Simulation summary

We ran PBEsol on orthorhombic Hf2TiVN4 [Cmmm] (-1% biaxial strain in the (001) plane) and found that its volume is 10 Å³/atom.

When InB2N3 [Fmm2] (on the lattice of GaB2N3) is calculated with rVV10, the calculated band gap is 2.5 eV.

We ran LDA on trigonal WSiC2 [P3m1] and found that its volume is 11 Å³/atom.

We ran HSE06@PBE on trigonal MgCdZnSe3 [P3m1] and found that its calculated band gap is 1.9 eV.

We ran TPSS on trigonal CrMoN2 [P-3m1] and found that its volume is 9 Å³/atom.

We ran PBEsol on monoclinic Sr2PtSeO6 [C2/m] (remark: doubtful) and found that its hole mass (harmonic mean over directions) is 3.450 m_e.

When orthorhombic HfSn2SiO8 [Cmmm] (+1.5% biaxial strain in the (001) plane) is calculated with PBE, the mean electron mass is 0.27 m_e.

We ran PBE on trigonal ordered Sc0.5In0.5N [P3m1] and found that its calculated smallest direct gap is 1.418 eV.

We ran HSE06@PBE on rhombohedral ordered Cd0.5Zn0.5Te [R3m] and found that its calculated band gap is 1.3 eV.

When monoclinic HfZrSn2S8 [Pm] (-2% biaxial strain in the (001) plane) is calculated with HSE06+D3(BJ)-ATM, the calculated smallest direct gap is 1.965 eV.

When monoclinic Cu2Al2Se3Te [C2] is calculated with PBE, the volume is 24 Å³/atom.

When tetragonal Sc4YN5 [I4/mmm] (-1% uniaxial strain along [001]) is calculated with PBEsol, the volume is 12 Å³/atom.